{"compound": "amorphous HfO₂ with 6.7 OH/nm²", "system": "reaction O-[C3H9Si]* + Y(MeCp)3 → O-Y(MeCp)2* + [C3H9Si]MeCp (Y(MeCp)3 = tris(methylcyclopentadienyl)yttrium) at a full inhibitor layer of (dimethylamino)trimethylsilane (bound by SiMe3(NMe2) + H* → SiC3H9* + C2H7N; 2.5 per nm²), less one molecule per cell,, simulation cell cross-section 1.19 nm²", "method": "ωB97M-V//r2SCAN+rVV10", "remark": "not checked against measurements; a higher saddle may lie on the way; a spectator ligand has slipped on or left its metal; one patch of a glass that a learned potential made", "saddle-point energy relative to the isolated reactants [eV]": 2.38, "E_a from the adsorbed state [eV]": 3.68}
{"compound": "pristine W(110)", "system": "tetrakis(dimethylamido)hafnium adsorbed on a full inhibitor layer of tris(dimethylamino)(methyl)silane (bound by SiMe(NMe2)3 → SiC5H15N2* + C2H6N*; 1.3 per nm²), less one molecule per cell,, simulation cell cross-section 1.48 nm²", "method": "rev-vdW-DF2//r2SCAN+rVV10", "remark": "not checked against measurements", "energy change on adsorption of the intact molecule (negative if bound) [eV]": -1.65}
{"compound": "bare Co(0001)", "system": "reaction Ru(EtCp)(NC4H4) → C11H12NRu* + H* (by C-H scission; Ru(EtCp)(NC4H4) = (ethylcyclopentadienyl)(pyrrolyl)ruthenium), 0.84 nm² cell, gas at 10 Pa", "method": "transition-state theory on optB88-vdW//r2SCAN+rVV10", "remark": "r2SCAN+rVV10 missed its lab check on sticking probabilities; a higher saddle may lie on the way; crowded by its periodic images", "common logarithm of the rate coefficient for the reverse process (per second) at 250 °C": 8.8}
{"compound": "pristine Cu(111)", "system": "bis(ethylcyclopentadienyl)ruthenium adsorbed on a full inhibitor layer of 1,2,4-triazole (bound by triazole → C2H2N3* + ½ H2; 5.4 per nm²), less one molecule per cell,, simulation cell cross-section 1.48 nm²", "method": "transition-state theory on rev-vdW-DF2//r2SCAN+rVV10", "remark": "not checked against measurements; with estimated vibrations", "Arrhenius desorption activation energy of the intact molecule at 250 °C [eV]": 0.56, "log10 of the rate constant for non-dissociative desorption in s⁻¹ at 150 °C": 11.6, "log10 of the rate constant for non-dissociative desorption in s⁻¹ at 250 °C": 12.9}
{"compound": "Si(100)-(2×1), with one H on each dimer atom, carrying the product of Ru(dmbd)(CO)3 → Ru(dmbd)(CO)2* + CO", "system": "reaction Ru(dmbd)(CO)2* + H2 → Ru(dmbd)(CO)(H2)* + CO, 1.18 nm² cell", "method": "r2SCAN+rVV10", "remark": "not checked against measurements; other bonds change too", "E_a from the adsorbed state [eV]": 1.87, "saddle-point energy relative to the isolated reactants [eV]": 1.80, "reaction energy before product desorption, relative to the separated reactants [eV]": 1.72, "reaction energy including product desorption, relative to the separated reactants [eV]": 2.01, "byproduct desorption energy, E_des [eV]": 0.30}
{"compound": "TiN (100), bare", "system": "reaction Ru(tmm)(CO)3 → Ru(tmm)(CO)2* + CO* (Ru(tmm)(CO)3 = tricarbonyl(trimethylenemethane)ruthenium) at a full inhibitor layer of isopropanol (bound by iPrOH → C3H7O* + ½ H2; 5.0 per nm²), less one molecule per cell,, supercell area 1.78 nm², p_gas = 10 Pa", "method": "transition-state theory on optB88-vdW//r2SCAN+rVV10", "remark": "not checked against measurements; from a constrained structure, not a true saddle; its electronic state is in doubt; the product can fall back, so it assumes a further step that takes 1 s; the top may be a constrained point on the way into the layer; with estimated vibrations", "log10 of the site-normalized net reaction rate in s⁻¹ at 150 °C, with competing channels neglected": -17.0, "log10 of the site-normalized net reaction rate in s⁻¹ at 250 °C, with competing channels neglected": -16.3, "log10 of the site-normalized net reaction rate in s⁻¹ at 350 °C, with competing channels neglected": -15.9}
{"compound": "Si₀.₅Ge₀.₅(100) whose mixed Si-Ge dimers bear OH on Si and H on Ge, on alternating sides of the row", "system": "reaction Ge-H* + Ru(EtCp)2 → Ge-Ru(EtCp)* + EtCpH (Ru(EtCp)2 = bis(ethylcyclopentadienyl)ruthenium), supercell area 1.22 nm², p_gas = 10 Pa", "method": "transition-state theory on HSE06-D3(BJ)//r2SCAN+rVV10", "remark": "r2SCAN+rVV10 missed its lab check on sticking probabilities; a lower path may exist; crowded by its periodic images; one random arrangement of the alloy", "activation energy of the reaction from the adsorbed state, from the local Arrhenius slope at 250 °C [eV]": 2.23, "log10 of the forward rate constant from the adsorbed state (s⁻¹) at 250 °C": -8.8, "common logarithm of the rate coefficient for the reverse process (per second) at 250 °C": 1.5, "log10 of the reactive sticking coefficient at 250 °C": -17.0}
{"compound": "amorphous Al₂O₃ with 7.2 OH/nm²", "system": "reaction O-[C6H12BO2]* + MoCl5 → O-MoCl4* + [C6H12BO2]Cl at a full inhibitor layer of pinacolborane (bound by HBpin + H* → BC6H12O2* + H2; 2.7 per nm²), less one molecule per cell,, simulation cell cross-section 1.11 nm²", "method": "optB88-vdW//r2SCAN+rVV10", "remark": "not checked against measurements; an unconfirmed saddle; one patch of a glass that a learned potential made; the slab has a lower form", "saddle-point energy relative to the isolated reactants [eV]": -0.42, "E_a from the adsorbed state [eV]": 0.98}
{"compound": "native oxide of molybdenum, modeled as amorphous MoO₃ with 4.1 OH per nm²", "system": "HfCl4 adsorbed on a full inhibitor layer of pyridine (bound by pyridine → C5H4N* + H*; 2.0 per nm²), simulation cell cross-section 1.46 nm²", "method": "transition-state theory on optB88-vdW//r2SCAN+rVV10", "remark": "not checked against measurements; its electronic state is in doubt; one patch of a glass that a learned potential made; with estimated vibrations", "Arrhenius desorption activation energy of the intact molecule at 250 °C [eV]": 2.06, "log10 of the rate constant for non-dissociative desorption in s⁻¹ at 150 °C": -6.7, "log10 of the rate constant for non-dissociative desorption in s⁻¹ at 250 °C": -2.0, "log10 of the rate constant for non-dissociative desorption in s⁻¹ at 350 °C": 1.2}
{"compound": "pristine Ru(0001)", "system": "bis(acetylacetonato)dicarbonylruthenium adsorbed on a full inhibitor layer of bis(dimethylamino)dimethylsilane (bound by SiMe2(NMe2)2 → SiC6H17N2* + ½ H2; 1.9 per nm²), less one molecule per cell,, supercell area 1.57 nm², p_gas = 10 Pa", "method": "transition-state theory on optB88-vdW//r2SCAN+rVV10", "remark": "not checked against measurements; with estimated vibrations", "log10 of the equilibrium fractional coverage by the intact molecule at 250 °C, ignoring reactions": 0.0}
{"compound": "disordered RuO2 layer on Ru(0001), with 3.8 OH per nm² (a model of ruthenium's native oxide)", "system": "bis(ethylcyclopentadienyl)ruthenium adsorbed on a full inhibitor layer of acetylacetone (enol) (bound by Hacac + OH* → C5H7O2* + H2O; 2.5 per nm²), 1.57 nm² cell", "method": "transition-state theory on r2SCAN+rVV10", "remark": "not checked against measurements; one patch of a glass that a learned potential made; with estimated vibrations", "Arrhenius desorption activation energy of the intact molecule at 250 °C [eV]": 1.25, "log10 of the desorption prefactor of the molecularly adsorbed species in s⁻¹ at 250 °C": 18.2, "log10 of the rate constant for non-dissociative desorption in s⁻¹ at 150 °C": 3.3, "log10 of the rate constant for non-dissociative desorption in s⁻¹ at 250 °C": 6.2, "log10 of the rate constant for non-dissociative desorption in s⁻¹ at 350 °C": 8.1}
{"compound": "bare Mo(110)", "system": "reaction [C4H9S]* + Ta(NtBu)(NMe2)3 → NMe2* + [C4H9S]Ta(NtBu)(NMe2)2 (Ta(NtBu)(NMe2)3 = (tert-butylimido)tris(dimethylamido)tantalum) at a full inhibitor layer of butanethiol (bound by BuSH → C4H9S* + ½ H2; 5.9 per nm²), 1.54 nm² cell", "method": "r2SCAN+rVV10", "remark": "not checked against measurements; a surface atom is drawn up, over an unknown barrier; an inhibitor lifts off the surface, over an unknown barrier; from a constrained structure, not a true saddle", "saddle-point energy relative to the isolated reactants [eV]": 8.14, "E_a from the adsorbed state [eV]": 8.80}
{"compound": "amorphous WO3 with 4.1 OH per nm² (a model of tungsten's native oxide)", "system": "reaction O-H* + Mo(NMe2)4 → O-Mo(NMe2)3* + HNMe2 (Mo(NMe2)4 = tetrakis(dimethylamido)molybdenum), 1.46 nm² cell, gas at 10 Pa", "method": "transition-state theory on HSE06-D3(BJ)//r2SCAN+rVV10", "remark": "not checked against measurements; its electronic state is in doubt; one patch of a glass that a learned potential made", "E_a for desorption of the gaseous product (Arrhenius, 250 °C) [eV]": 0.72, "log10 of the desorption rate constant of the gaseous product in s⁻¹ at 250 °C": 11.6}
{"compound": "Cl-terminated α-cristobalite SiO₂(101) (4.9 Cl/nm²)", "system": "reaction Cl* + RuO4 → RuO4Cl* (bound by one of its O in the place of that Cl), supercell area 1.63 nm², p_gas = 10 Pa", "method": "transition-state theory on HSE06-D3(BJ)//r2SCAN+rVV10", "remark": "r2SCAN+rVV10 missed its lab check on sticking probabilities", "activation energy of the reaction from the adsorbed state, from the local Arrhenius slope at 250 °C [eV]": 1.47, "log10 of the forward rate constant from the adsorbed state (s⁻¹) at 250 °C": -2.9, "common logarithm of the rate coefficient for the reverse process (per second) at 250 °C": 5.3, "log10 of the site-normalised forward rate (s⁻¹) at 250 °C, reverse step neglected": -10.7}
{"compound": "AlN(0001), with NH2 on three in four of the top Al atoms and NH3 on the rest, carrying the product of N-H* + MoO2(acac)2 → N-MoO(OH)(acac)2*", "system": "reaction MoO(OH)(acac)2* + H2 → MoHO(acac)2* + H2O, 1.00 nm² cell", "method": "r2SCAN+rVV10", "remark": "the polar slab has an unscreened field; the precursor's own reaction is doubtful; the reference surface relaxed to a lower form", "Bader net atomic charge of the reacting Mo at the saddle point [e]": 2.55, "Bader net atomic charge of the reacting O at the saddle point [e]": -1.14}
{"compound": "wurtzite-type CoO(0001) surface with a bridging OH coverage of 5.7 nm⁻² (model of the native oxide of Co)", "system": "reaction O-H* + Ru(EtCp)2 → O-Ru(EtCp)* + EtCpH (Ru(EtCp)2 = bis(ethylcyclopentadienyl)ruthenium) at a full inhibitor layer of 3-hexyne (bound by hexyne + H* → C6H11*; 2.8 per nm²), simulation cell cross-section 1.40 nm²", "method": "optB88-vdW//r2SCAN+rVV10", "remark": "not checked against measurements; from a constrained structure, not a true saddle; this method nearly closes the oxide's gap", "saddle-point energy relative to the isolated reactants [eV]": 6.10, "E_a from the adsorbed state [eV]": 6.96, "transition-state destabilization by the inhibitor (positive if raised), inhibited minus uninhibited surface at their respective best sites [eV]": 5.47}
{"compound": "amorphous Si₃N₄ film surface with NH₂ and NH site densities of 4.3 and 4.3 nm⁻², respectively", "system": "reaction [C7H5O2]* + Hf(NMe2)4 → NMe2* + [C7H5O2]Hf(NMe2)3 (Hf(NMe2)4 = tetrakis(dimethylamido)hafnium) at a full inhibitor layer of benzoic acid (bound by PhCOOH + NH2* → C7H5O2* + NH3; 4.3 per nm²), less one molecule per cell,, supercell area 1.16 nm², p_gas = 10 Pa", "method": "transition-state theory on ωB97M-V//r2SCAN+rVV10", "remark": "not checked against measurements; from a constrained structure, not a true saddle; its edge-sharing tetrahedra may be unusually reactive; one patch of a glass that a learned potential made; the slab has a lower form; with estimated vibrations", "log10 of the forward rate constant from the adsorbed state (s⁻¹) at 250 °C": -29.7}
{"compound": "bare Mo(110) versus aminated monoclinic HfO2(001), with 3.8 bridging NH2 and 3.8 bridging OH per nm²", "system": "initial uptake of MoF6 with no inhibitor, precursor gas at 10 Pa", "method": "transition-state theory on optB88-vdW//r2SCAN+rVV10 (no better than guessing on published processes)", "remark": "r2SCAN+rVV10 missed its lab check on sticking probabilities; first steps on ideal surfaces, not a film's selectivity; the limits are for a further step that takes 1 s or no time; the slab has a lower form; this approach missed its lab check on selectivity; uptake on Mo(110) may be too high", "lower limit of log10 of the uptake rate on Mo(110) over that on nitrided HfO2 (400 °C)": 0.1, "lower limit of log10 of the uptake rate on Mo(110) over that on nitrided HfO2 (550 °C)": 0.4, "upper limit of log10 of the uptake rate on Mo(110) over that on nitrided HfO2 (400 °C)": 2.1, "upper limit of log10 of the uptake rate on Mo(110) over that on nitrided HfO2 (550 °C)": 2.4}
{"compound": "hydroxylated m-ZrO₂(-111) slab carrying 4.5 bridging OH per nm²", "system": "reaction MoO2(acac)2 → MoO2(acac)* + acac* (MoO2(acac)2 = bis(acetylacetonato)dioxomolybdenum), simulation cell cross-section 1.33 nm²", "method": "r2SCAN+rVV10", "remark": "this method missed its lab check on barriers; a lower path may exist; includes a rearrangement of the surface; the saddle may be that of another motion", "E_a from the adsorbed state [eV]": 1.03}
{"compound": "distorted bare cubic TaN(100) surface", "system": "reaction Mo(cht)(CO)3 → C10H7MoO3* + H* (by C-H scission, on the surface's metal atoms; Mo(cht)(CO)3 = tricarbonyl(cycloheptatriene)molybdenum), supercell area 1.54 nm², p_gas = 10 Pa", "method": "transition-state theory on r2SCAN+rVV10", "remark": "this method missed its lab check on sticking probabilities; a structure isn't fully relaxed; the ideal slab's distortion is peculiar to this cell", "log10 of the reactive sticking coefficient at 250 °C": 0.0}
{"compound": "bare TiC(100)", "system": "RuO4 adsorbed, 1.21 nm² cell", "method": "optB88-vdW//r2SCAN+rVV10", "remark": "not checked against measurements; a structure isn't fully relaxed", "energy change on adsorption of the intact molecule (negative if bound) [eV]": -4.13}